compound, space group, functional, result
CaIrZn, Imma, r2SCAN, stiffness coefficient c44 50.2 GPa; stiffness coefficient c55 62.9 GPa; stiffness coefficient c66 34.3 GPa
NpNa2KF6, R3, r²SCAN shifted to the HSE06 gap, long-wavelength refractive index 1.47; high-frequency dielectric constant 2.15; RI at 589 nm 1.48; long-wavelength birefringence 0.017; double refraction for 589 nm light 0.023; constringence 39
ordered Cs0.5Rb0.5ZnSb, P-3m1, r²SCAN+rVV10, zz component of the Sb electric-field-gradient tensor in its principal axis system -12.1 ×10²¹ V/m²; Sb quadrupolar asymmetry parameter ηQ 0.00; Sb quadrupolar coupling constant CQ (absolute value) 159 MHz; highest nuclear quadrupole resonance frequency of antimony 47.7 MHz
Nb3SeI6Br, P3m1, r²SCAN+rVV10 shifted to the HSE06 gap, long-wavelength refractive index 2.94; high-frequency dielectric constant 8.63; RI at 589 nm 2.93; long-wavelength birefringence 0.341; double refraction for 589 nm light 1.029; photon energy hν at the 1 per micron onset of direct absorption 1.29 eV
NbK2I8, C2/m, r²SCAN+rVV10, electronic DOS at the Fermi energy 0.19 per eV per atom
MnSrBaS3, Pnma, HSE06, computed bandgap 2.94 eV
MgLiNaO2, P3m1, r2SCAN, m* of holes parallel to the (001) plane 2.2 m0
CsH3, Cmcm, r2SCAN, electron DOS effective mass 1.8 m0; CB effective density of states at 300 K 6.1e+19 per cm³; energy of the next conduction band above the lowest one 0.00 eV; effective mass of a hole (m*h) 1.8 m0; density-of-states mass md* for holes 5.5 m0; effective density of states for holes at T = 300 K 3.2e+20 per cm³
AlTaPt2, P4/mmm, r2SCAN, interband ε2 at 0.5 eV 51; interband ε2 at 0.75 eV 33; interband ε2 at 1 eV 30; interband ε2 at 1.25 eV 27; interband ε2 at 1.5 eV 21; interband ε2 at 2 eV 12
AlPd6Te, P4/mmm, r2SCAN, plasma energy 3.15 eV; rms electron group velocity at EF 3.63 ×10⁵ m/s; ρ0 × λ 19.4 ×10⁻¹⁶ Ω m²; lowest plasma frequency ωp 2.16 eV; largest principal plasma frequency 3.55 eV; resistivity–mean free path product along the best axis 15.1 ×10⁻¹⁶ Ω m²
NaCr2RhO8, C2/m, r2SCAN, average net Bader charge per Na atom 0.91 e; average net Bader charge per Cr atom 2.18 e; average net Bader charge per Rh atom 1.64 e; average net Bader charge per O atom -0.86 e
Ba2InSi, Amm2, r2SCAN, R(450 nm) 46 %; R(550 nm) 42 %; R(633 nm) 42 %; R(650 nm) 41 %
TiPdF6, R-3, HSE06, computed bandgap 4.09 eV
BiAu2Ca, Amm2, r2SCAN, electronic DOS at the Fermi energy 0.43 per eV per atom
In4MgCa3, P4/mmm, r2SCAN, computed bandgap 0.00 eV
AuNi2MnN, P4/mmm, r2SCAN, "unscreened Drude plasma frequency ħω_p 2.92 eV; opaque-surface solar absorptance α_sol 49 %; visible light transmittance of a 10 nm film 26 %; mean ε2 over 800–2500 nm (interband only, no Drude term) 28"